First-principles data

PBEsol gives SrAlAgSn2 (space group I-4m2) a density of states within about 0.2 eV of the Fermi level of 0.391 states/eV per atom, a Drude plasma energy (mean over directions) of 3.561 eV, a Drude plasma energy (in the basal plane) of 3.838 eV, a Drude plasma energy (along c) of 2.929 eV, a resistivity times mean free path, ρλ (mean over directions) of 24.45 10⁻¹⁶ Ω m² and a resistivity times mean free path, ρλ (in the basal plane) of 21.75 10⁻¹⁶ Ω m².

HISS gives Sr4As2N (space group I4/mmm) (remark: doubtful: the average over energy may be far from the value at the Fermi level itself, and can even change the other way) a density of states within about 0.2 eV of the Fermi level of 0.556 states/eV per atom.

LDA predicts that HfSi (space group Cmcm, orthorhombic) has a density of states within about 0.2 eV of the Fermi level of 0.257 states/eV per atom.

AM05 predicts that In3BN2P2 (space group P-4m2, tetragonal) has a density of states within about 0.2 eV of the Fermi level of 0.118 states/eV per atom.

WC predicts that LaPdSn (space group P-62m, hexagonal) has a density of states within about 0.2 eV of the Fermi level of 0.308 states/eV per atom.

r2SCAN predicts that ZrTaMo2 (space group Fm-3m) (on the lattice of ZrTaNb2) has a density of states within about 0.2 eV of the Fermi level of 1.315 states/eV per atom, a mean Fermi velocity of 4.675 10⁵ m/s, a Drude plasma energy (mean over directions) of 7.317 eV and a resistivity times mean free path, ρλ (mean over directions) of 5.528 10⁻¹⁶ Ω m².

PBEsol predicts that WTi3Si4 (space group Pmm2, orthorhombic) has a density of states within about 0.2 eV of the Fermi level of 0.496 states/eV per atom, a shear modulus (Hill average) of 63.92 GPa, a Young's modulus (Hill average) of 169.7 GPa, a Poisson's ratio (Hill average) of 0.328, a longitudinal speed of sound in a polycrystal of 6.290 km/s and a transverse speed of sound in a polycrystal of 3.185 km/s.

HSE06 gives Hf2NbZn (space group P4/mmm, tetragonal) a density of states within about 0.2 eV of the Fermi level of 0.958 states/eV per atom and a mean Fermi velocity of 3.896 10⁵ m/s.

PBEsol gives Lu3Sb2S (space group P-3m1, trigonal) (at the lattice parameters of Sc3Sb2S) a density of states within about 0.2 eV of the Fermi level of 0.255 states/eV per atom, a Drude plasma energy (mean over directions) of 3.866 eV, a Drude plasma energy (in the basal plane) of 4.282 eV, a Drude plasma energy (along c) of 2.856 eV, a resistivity times mean free path, ρλ (mean over directions) of 22.98 10⁻¹⁶ Ω m² and a resistivity times mean free path, ρλ (in the basal plane) of 19.01 10⁻¹⁶ Ω m².

LDA gives SnP3 (space group Pmm2, orthorhombic) a density of states within about 0.2 eV of the Fermi level of 0.375 states/eV per atom.

HISS predicts that TiPd7 (space group Fm-3m) has a density of states within about 0.2 eV of the Fermi level of 0.498 states/eV per atom, a shear modulus (Hill average) of 71.63 GPa, a Young's modulus (Hill average) of 190.6 GPa, an elastic constant C11 of 240.8 GPa, an elastic constant C12 of 160.0 GPa and an elastic constant C44 of 105.1 GPa.

r2SCAN gives Hf2Nb2Al3 (space group P6/mmm) a density of states within about 0.2 eV of the Fermi level of 0.725 states/eV per atom.

r2SCAN predicts that BaAsSi (space group P-6m2, hexagonal) has a density of states within about 0.2 eV of the Fermi level of 0.416 states/eV per atom, a mean Fermi velocity of 7.053 10⁵ m/s, a Drude plasma energy (mean over directions) of 4.953 eV, a Drude plasma energy (in the basal plane) of 5.695 eV, a Drude plasma energy (along c) of 2.958 eV and a resistivity times mean free path, ρλ (mean over directions) of 17.09 10⁻¹⁶ Ω m².

HSE06 predicts that Mo2CuGa (space group Pmmm, orthorhombic) (at the lattice parameters of V2CuGa) has a density of states within about 0.2 eV of the Fermi level of 0.356 states/eV per atom and a mean Fermi velocity of 6.701 10⁵ m/s.

r2SCAN+rVV10 gives Hf2Ru (space group P-3m1, trigonal) a density of states within about 0.2 eV of the Fermi level of 1.159 states/eV per atom.

PBEsol gives Sc2HfS4 (space group Cmmm, orthorhombic) a density of states within about 0.2 eV of the Fermi level of 0.407 states/eV per atom, a shear modulus (Hill average) of 55.39 GPa, a Young's modulus (Hill average) of 135.5 GPa, a Poisson's ratio (Hill average) of 0.223, a longitudinal speed of sound in a polycrystal of 5.589 km/s and a transverse speed of sound in a polycrystal of 3.337 km/s.

r2SCAN+SOC predicts that Au (space group R-3m, rhombohedral) has a density of states within about 0.2 eV of the Fermi level of 0.294 states/eV per atom and a mean Fermi velocity of 12.88 10⁵ m/s.

AM05 gives InBSb2 (space group P-4m2, tetragonal) (-2% axial strain in the [100] direction) a density of states within about 0.2 eV of the Fermi level of 0.137 states/eV per atom.

r2SCAN predicts that NiAu3 (space group P63/mmc, hexagonal) has a density of states within about 0.2 eV of the Fermi level of 0.577 states/eV per atom and an energy relative to the P4/mmm structure of 53.75 meV/atom.

r2SCAN gives Au2In3 (space group P-3m1, trigonal) a density of states within about 0.2 eV of the Fermi level of 0.364 states/eV per atom, a Drude plasma energy (mean over directions) of 7.628 eV, a Drude plasma energy (in the basal plane) of 7.785 eV, a Drude plasma energy (along c) of 7.304 eV, a resistivity times mean free path, ρλ (mean over directions) of 10.73 10⁻¹⁶ Ω m² and a resistivity times mean free path, ρλ (in the basal plane) of 10.33 10⁻¹⁶ Ω m².

r2SCAN gives orthorhombic Cu2GeSe3 a density of states within about 0.2 eV of the Fermi level of 0.129 states/eV per atom.

r2SCAN+SOC predicts that GaAlNAs (space group R3m, rhombohedral) has a density of states within about 0.2 eV of the Fermi level of 0.096 states/eV per atom.

LDA gives Ru5Cu3 (space group P-6m2, hexagonal) a density of states within about 0.2 eV of the Fermi level of 0.714 states/eV per atom.

HISS gives V2Fe (space group P-3m1) (at 5 GPa) a density of states within about 0.2 eV of the Fermi level of 0.222 states/eV per atom.